Simulation summary

Compound; Space group; System; Theory; Remark; Result
indium gallium zinc oxide; P2/m; point defect Pt_{Ga}, Ga and Zn ordered in rows, charge +2, spin 1/2, about C1 symmetry, nucleus: In with 6 O at 2.13 to 2.25 Å, 3.68 Å from the atom with the most spin; DD-PBE0 on HSE06 geometries; the sign means little, as η is near 1; indium-115 quadrupole coupling constant eQV_zz/h 158 MHz
c-diindium trioxide; -; H_{i}-N_{O} complex, charge +1, spin 1/2, about C1 symmetry, nucleus: In with 5 O at 2.09 to 2.20 Å and 1 N at 2.55 Å, 2.55 Å from the atom with the most spin; r²SCAN on HSE06 geometries; this charge is never the stable one; "indium-115 quadrupole coupling constant eQV_zz/h -98.6 MHz; spin density integrated over the atom's Voronoi cell 0.010 electrons"